DFT results

Cm3TaO7 (Cmcm) was studied in r2SCAN+rVV10, where its electron density-of-states effective mass equals 5.43 mₑ, its hole DOS mass equals 25.10 mₑ, its minimum CB to CB+1 separation ΔE$_{min}$ around the CBM equals 0.00 eV, its lightest principal electron mass equals 1.28 mₑ, its electron effective mass in the heaviest direction equals 5.71 mₑ and its energy separation between the CBM and the opposite-spin conduction band edge equals 0.00 eV.
As measured, ZnGeP2 (I-42d) has a band gap of 2.2 eV (chalcopyrite, 0 K, direct). chalcopyrite ZGP was studied in DD-RSH-CAM with spin-orbit coupling, where its computed band gap equals 1.9 eV.
LiIrPd$_3$CdZn$_2$ (Cmme, orthorhombic) was studied in r²SCAN, where its E$_{form}$ equals -0.4 eV/atom.
YSc$_3$Zr$_{10}$O$_{26}$ (P$\bar{1}$, triclinic) was studied in r2SCAN+rVV10, where its crystallographic density D$_x$ equals 5.59 g/cc, its ΔE vs. competing phases equals 35 meV per atom and its cohesive energy of the solid equals 7.57 eV/atom.
orthorhombic indium monosulfide was studied in HSEsol, where its magnetization M equals 0.0 μB per atom.
Within r²SCAN, YBiO3 (Pnma) is found to have a crystallographic density D$_x$ of 7.63 g/cc, a ΔE vs. competing phases of 53 meV per atom and a cohesive energy of the solid of 5.53 eV/atom.
Within r²SCAN, TbInSe$_2$ (R$\bar{3}$m, rhombohedral) is found to have a shear modulus G of 24 GPa and a tensile modulus of 60 GPa.
Within r2SCAN+rVV10, the (203) face of Pt$_2$Cu (Pnma, orthorhombic) is found to have a WF of 5.5 eV.